1. Ca2VN3 [Cmc21]: HSE12s computed widest gap near the Fermi level 3.060 eV, computed gap between filled and empty levels 3.060 eV